At the r²SCAN level, monoclinic N3WY(001) surface (space group C2/c) (d_slab = 5.8 Å) shows an average nearest-neighbor distance ⟨d_NN⟩ of 1.937 Å, an extent of the slab's atomic coordinates along the surface normal of 4.666 Å and a shortest nearest-neighbor distance of 1.771 Å.
According to HSE06, monoclinic La2O6SnSr(001) surface (space group P21/c) (d_slab = 12.0 Å) has an average nearest-neighbor distance ⟨d_NN⟩ of 2.162 Å, an extent of the slab's atomic coordinates along the surface normal of 10.62 Å and a shortest nearest-neighbor distance of 1.985 Å.
According to HSE06, trigonal LaO6RuSb(11-20) surface (space group P312) (d_slab = 7.9 Å) has an average nearest-neighbor distance ⟨d_NN⟩ of 1.968 Å, an extent of the slab's atomic coordinates along the surface normal of 6.941 Å and a shortest nearest-neighbor distance of 1.794 Å.
According to r²SCAN, rhombohedral C2Ta3(11-20) surface (space group R-3m) (d_slab = 10.9 Å) has an average nearest-neighbor distance ⟨d_NN⟩ of 2.129 Å, an extent of the slab's atomic coordinates along the surface normal of 9.348 Å and a shortest nearest-neighbor distance of 2.053 Å.
At the r²SCAN level, monoclinic CsSe2V(001) surface (space group C2/c) (d_slab = 10.6 Å) shows an average nearest-neighbor distance ⟨d_NN⟩ of 2.708 Å, an extent of the slab's atomic coordinates along the surface normal of 10.05 Å and a shortest nearest-neighbor distance of 2.255 Å.
At the PBEsol level, a (10-10) film of Al3Ca3IrSi2 (approximately 12 Å thick, indexed in the ordered unit cell, with Ba on the outermost Ca sites) shows an average nearest-neighbor distance ⟨d_NN⟩ of 2.735 Å, a height difference Δz between the highest and lowest atoms of 11.80 Å and a distance from a substituted site to the nearest host atom in the film of 3.184 Å.
According to PBEsol, orthorhombic Ir5Rh(110) surface (space group Amm2) (d_slab = 4.6 Å) has an average nearest-neighbor distance ⟨d_NN⟩ of 2.536 Å, an extent of the slab's atomic coordinates along the surface normal of 3.077 Å and a shortest nearest-neighbor distance of 2.508 Å.
At the HSE06 level, the (101) surface of La2Pd2O5 (space group P42/m) (8.5 Å film) shows an average nearest-neighbor distance ⟨d_NN⟩ of 2.084 Å, an extent of the slab's atomic coordinates along the surface normal of 7.646 Å and a shortest nearest-neighbor distance of 1.935 Å.
According to HSE06, antifluorite lithium oxide(311) surface (d_slab = 9.7 Å) has an average nearest-neighbor distance ⟨d_NN⟩ of 1.847 Å, an extent of the slab's atomic coordinates along the surface normal of 8.676 Å and a shortest nearest-neighbor distance of 1.700 Å.
According to HSE06, orthorhombic AsGa2InSb2(100) surface (space group Imm2) (d_slab = 8.6 Å) has an average nearest-neighbor distance ⟨d_NN⟩ of 2.549 Å, an extent of the slab's atomic coordinates along the surface normal of 7.140 Å and a shortest nearest-neighbor distance of 2.429 Å.
At the PBEsol level, a (10-10) film of Bi5GePt3 (approximately 11 Å thick, indexed in the ordered unit cell, with Sb on the outermost Bi sites) shows an average nearest-neighbor distance ⟨d_NN⟩ of 2.599 Å, a height difference Δz between the highest and lowest atoms of 9.136 Å and a distance from a substituted site to the nearest host atom in the film of 2.610 Å.
According to PBEsol, the (111) surface of CrCo3 (space group Pm-3m) (8.0 Å film) (remark: doubtful) has an average nearest-neighbor distance ⟨d_NN⟩ of 2.353 Å, an extent of the slab's atomic coordinates along the surface normal of 5.936 Å and a shortest nearest-neighbor distance of 2.327 Å.